Within revTPSS, Y2TiIrSi2 (P-4m2, No. 115) (keeping the Y2TiCoSi2 lattice) is found to have a calculated band gap E_g of 0.00 eV.